Computed values

Crystal  Symmetry  Case  Functional  Remark  Result
bilayer of a-HfO₂ on top of a-Al₂O₃  -  O atom (bonded to 3 Hf at 2.05 to 2.14 Å; 5.1 Å from the defect's centre; 5.8 Å into the amorphous HfO2 from the other interface) at an O vacancy (charge 0; 5.1 Å into the amorphous HfO2 from the interface) in a stack  r²SCAN ΔSCF on HSE06 geometries  atoms' shifts narrowly missed their lab check; one small model of the interface  core-level O 1s binding-energy shift (relative to the mean line inside the amorphous HfO2 without the defect) -0.42 eV
clean Ru(0001)  -  C atom (bonded to 3 H and N; one of 6 alike) of intact adsorbed ZrCp(NMe2)3, surface coverage 0.99 nm⁻²  RPBE ΔSCF on r²SCAN+rVV10 geometries  not checked against measurements; partly dissociated, with a bond stretched by over 18%  core-level C 1s binding-energy shift (relative to C bonded to 3 H and N in gaseous ZrCp(NMe2)3, after adding the adsorbate-free surface's work function) -0.22 eV
α-cristobalite SiO2(101) with 4.9 single silanols per nm²  -  band of the Si-O stretch of OH bonded to Si (mixed with the bend of OH bonded to Si; motion of the slab's own bonds; the lower in wavenumber of 2 such; 3 modes per cell) at the reacting site before the step O-H* + Hf(MeCp)2Me(OMe) → O-Hf(MeCp)2Me* + MeOH, 1.6 nm² cell  rev-vdW-DF2  such values missed their lab check in r2SCAN+rVV10  harmonic wavenumber (intensity-weighted mean) 883 cm-1
nickel disilicide (NiSi₂)  Fm3̄m, cubic  Mo_Si defect, element-rich limits at μ_i = μ_i(pure element) or where a vacancy formation energy reaches zero, other compounds neglected  DFT-r2SCAN  not checked against measurements  solution energy (Ni-rich, Mo from bulk Mo) 0.95 eV; solution energy (Si-rich, Mo from bulk Mo) 1.12 eV
oxygen interstitial close to the amorphous SiO₂/amorphous InGaZnO₄ interface  -  5.1 Å into the amorphous InGaZnO4 from interface 1, bonded to 1 O at charge +2, bonded to 1 Ga + 1 In + 1 Zn at charge 0, Fermi level at the VBM of amorphous InGaZnO4, against O2 molecules  HISS  one site in one model; includes a wider rearrangement of the stack; not converged with the cell's size; its depth differs with its charge; not checked against measurements  formation energy (charge +2) -3.01 eV
first transition state of Mo-O bond breaking in the wet etching of MoO₃ by aqueous HF₂⁻ (cluster model MoO₂(OH)-OMoO₂OH)  -  2 further explicit waters, etchant at 1 mol/L, a path on which the metal first binds the new group; at this point: Mo-F forms  ωB97M-V/SMD//B3LYP-D4  -  Mo-O Wiberg bond order (bond to the leaving group) 0.94; intrinsic atomic orbital charge on the central Mo 1.92 e; intrinsic atomic orbital charge on the leaving O -0.81 e; Mo-F Wiberg bond order (forming bond) 0.04
GaF₃(011̄2) with one added GaF₃ unit  -  ligand transfer F* + HCl → Cl* + HF, which hands Cl to the added Ga atom (originally bonded to 6 F), in-plane supercell area: 2.01 nm2  RPBE//r²SCAN+rVV10  not checked against measurements; a surface atom is also pulled from its site  reaction energy (from the separated reactants to the adsorbed products, before desorption) -1.27 eV
C-doped InAlP₂ (P-4m2, 6.25% of In sites substituted, 6.8×10²⁰ cm⁻³)  -  ordered alloy, neutral dopant supercell, cell not relaxed after doping (undoped r2SCAN lattice), m site, no spin-orbit  LAK on r²SCAN geometries  not checked against measurements; another form is close in energy, and other methods may prefer it  shift on doping of the lowest level into which the conduction band edge splits (minority spin) -0.671 eV; spectral weight of the lowest level into which the conduction band edge splits (minority spin) 8 %; shift on doping of the second-lowest level into which the conduction band edge splits (minority spin) 0.044 eV; spectral weight of the second-lowest level into which the conduction band edge splits (minority spin) 48 %; shift on doping of the third-lowest level into which the conduction band edge splits (minority spin) 0.188 eV; spectral weight of the third-lowest level into which the conduction band edge splits (minority spin) 18 %
A-lanthanum oxide  -  vanadium-on-La substitution, spin-polarized, total moment 1 μB at charge state +3 and 0 μB at charge state +2  DFT-r2SCAN  one charge would lose its carrier to a band; the host also self-traps holes; from an extrapolated curve; such barriers missed their lab check, and real ones can be far lower  classical capture barrier from the configuration-coordinate curves (hole capture at charge +2) 0.27 eV; Marcus capture barrier (hole capture at charge +2) 0.29 eV
In₃AlAs₄  P4̄3m, cubic  Liᵢ defect, atomically ordered alloy  r²SCAN+rVV10 with HSE06 band edges + a hydrogenic model with r²SCAN's band mass  a lower state may be missing; spin-orbit coupling matters here, and is left out  transition level above valence band (+1/0) 1.03 eV; transition level below conduction band (+1/0) 0.00 eV
H₂O₂/HCl(aq) oxidation of Si(OH)₃-H (Si-H bond)  -  nonconcerted oxidation, 3 additional explicit H₂O, 1 M preformed etchant complex  r²SCAN-D4/SMD//B3LYP-D4  this method missed its lab check  Gibbs energy of the reactant complex relative to the separated reactants (25 °C) 10.5 kJ/mol; Gibbs energy of the first transition state relative to the separated reactants (Si-O forms and 2 H transfers, 25 °C) 56.4 kJ/mol; Gibbs energy of the intermediate relative to the separated reactants (adduct, 25 °C) 42.1 kJ/mol; Gibbs energy of the second transition state relative to the separated reactants (H-O forms, Si-H breaks, O-O breaks and 2 H transfers, 25 °C) 63.8 kJ/mol; Gibbs energy of the product complex relative to the separated reactants (25 °C) -448.4 kJ/mol
bare diamond(100), with symmetric dimers (2×1)  -  Hf atom (bonded to 4 Cl, and to C of the surface) of intact adsorbed HfCl4, coverage 0.99 per nm²  r²SCAN ΔSCF on r²SCAN+rVV10 geometries  its lab check passed, but had no case like this; a lower magnetic state wasn't used; its calibration, in a metal, may not carry over; less sure, as electrons probably drifted into a level that the hole pulls down; less sure for a transition metal in a compound  core-level Hf 4f7/2 binding energy (from the vacuum level of the adsorbate-free surface, calibrated to one measured line) 22.53 eV
AlN(0001), with OH on three in four of the top Al atoms and H2O on the rest, after adsorbing 2.0 HF per nm²  -  1.00 nm² cell  HSE06//r²SCAN+rVV10  a rebuilt layer, which a real surface needn't reach; the polar slab has an unscreened field; the starting surface has a lower form  highest occupied level of the slab's upper half (relative to vacuum) -8.37 eV; lowest unoccupied level of the slab's upper half (relative to vacuum) -2.44 eV
Si migration (outward) at Al₃Ti(110) (Al termination)  -  Si areal density 1.4 nm⁻², from the energetically preferred site 2.15–5 Å below the surface to that in the top 2.15 Å  r²SCAN+rVV10 on rescaled rev-vdW-DF2 geometries  not checked against measurements; metastable, as a structure with a displaced host atom lies over 1 eV lower; the saddle leads to a state with a displaced host atom; not the effective barrier, as the route passes a lower minimum that would trap the atom  energy of the saddle point relative to the starting site (without zero-point energy) 1.04 eV
reaction RhCl(CO)₂* + B* → Rh(CO)₂* + BCl* on Rh(211) precovered with 10.3 B per nm²  -  periodic surface cell of 1.07 square nanometres  harmonic transition-state theory on RPBE//rev-vdW-DF2  it may split as it lands; the surface itself rearranges; may be too fast, as any rise to the separated fragments isn't counted  log10 of the forward rate constant in s⁻¹ (200 °C, per site at unit coverages) 4.5; log10 of the forward rate constant in s⁻¹ (300 °C, per site at unit coverages) 6.0; log10 of the forward rate constant in s⁻¹ (400 °C, per site at unit coverages) 7.1
alpha-alumina  -  C_O defect, charge q = 0, 2S = 2, n_def = 1×10²⁰ cm⁻³, direction-averaged  PBEsol (partly with r²SCAN force constants) + T-matrix and Boltzmann transport  the same calculation in r2SCAN missed its lab check; leaves out scattering by the defect's spin or reorientation  reduction of the lattice thermal conductivity at 300 K 6.5 %; added thermal resistivity at 300 K 1.9 m K/kW